Computed values

* wurtzite aluminum nitride (P63mc), Mo-for-Al substitution (Mo_{Al}), charge -1, spin 2, about C1 symmetry, nucleus: Al with 4 N at 1.86 to 1.91 Å, 3.17 Å from the atom with the most spin: DD-PBE0 on HSE06 geometries (remark: the isotropic part lacks core polarization) ²⁷Al isotropic hyperfine coupling constant 6.63 MHz, b(²⁷Al) = (A∥ − A_iso)/2 0.51 MHz
* sapphire (aluminium oxide), Ir interstitial defect (Ir_{i}), charge +2, spin 1/2, about Ci symmetry, nucleus: Al with 6 O at 1.81 to 2.09 Å, 2.87 Å from the atom with the most spin, mean of 2 alike: DD-PBE0 on HSE06 geometries (remark: the isotropic part lacks core polarization) ²⁷Al isotropic hyperfine coupling constant -3.29 MHz, b(²⁷Al) = (A∥ − A_iso)/2 0.65 MHz